Calculated properties

crystal, space group, theory, result
tetragonal SnRh3B, "I4/mcm, #140", DFT (r2SCAN), ε2 at 0.5 eV excluding the intraband (Drude) term 49; ε2 at 0.75 eV excluding the intraband (Drude) term 29; ε2 at 1 eV excluding the intraband (Drude) term 20; ε2 at 1.25 eV excluding the intraband (Drude) term 19; ε2 at 1.5 eV excluding the intraband (Drude) term 31; ε2 at 2 eV excluding the intraband (Drude) term 22
orthorhombic PdIrLa2Ge4, "Amm2, #38", DFT (r2SCAN), stiffness coefficient c44 51.3 GPa; stiffness coefficient c55 49.2 GPa; stiffness coefficient c66 34.4 GPa
tetragonal Ag4PtMg5, "P4/mmm, #123", DFT (r2SCAN), stiffness coefficient c11 94.8 GPa; stiffness coefficient c12 72.6 GPa; stiffness coefficient c13 70.3 GPa; stiffness coefficient c33 87.7 GPa; stiffness coefficient c44 59.4 GPa; stiffness coefficient c66 54.0 GPa
rhombohedral PuCa2KO6, "R3, #146", r2SCAN shifted to the HSE06 gap, refractive index extrapolated to infinite wavelength 1.99; ε_inf 3.98; 589 nm refractive index 2.08; double refraction at long wavelengths 0.025; birefringence Δn at 589 nm 0.027; Abbe no. 14
trigonal CdCeTlBr6, "P-31c, #163", r2SCAN+U, formation energy relative to the convex hull 41 meV/atom; mass density 4.61 g/cm³
triclinic Ti2ON2, "P1, #1", DFT (r2SCAN), "electron DOS effective mass 1.0 mₑ; NC (300 K) 2.6e+19 cm^-3; energy offset of the second conduction band from the first 0.56 eV; effective hole mass 1.4 mₑ; m*_DOS,h 1.8 mₑ; valence-band effective DOS at 300 K 6e+19 cm^-3"
triclinic C22H32N4O4, "P-1, #2", DFT (r2SCAN), non-SOC r2SCAN band gap 3.52 eV
Ba2PtAs2, C2/m, r2SCAN+rVV10, stiffness coefficient c11 94.1 GPa; stiffness coefficient c12 31.1 GPa; stiffness coefficient c13 37.7 GPa; stiffness coefficient c22 100 GPa; stiffness coefficient c23 38.4 GPa; stiffness coefficient c33 84.6 GPa
orthorhombic MnNa2N2, "Ibam, #72", DFT (r2SCAN), "electron DOS effective mass 3.2 mₑ; NC (300 K) 1.4e+20 cm^-3; energy separation to the next conduction band of the same spin 0.00 eV; effective hole mass 3.3 mₑ; m*_DOS,h 8.8 mₑ; valence-band effective DOS at 300 K 6.5e+20 cm^-3"
monoclinic LiRbCN2, "P2/c, #13", hybrid DFT (HSE06), theoretical bandgap energy 4.57 eV
Cu6AlSn, Pmm2, DFT (r2SCAN), Cu 3d projected DOS at the Fermi level (states/eV per Cu atom) 0.097; Al 3p projected DOS at the Fermi level (states/eV per Al atom) 0.43; Sn 5s projected DOS at the Fermi level (states/eV per Sn atom) 0.082; Sn 5p projected DOS at the Fermi level (states/eV per Sn atom) 0.42
TlMn4O8, C2/m, r2SCAN+U, net spin moment 1.00 μB per atom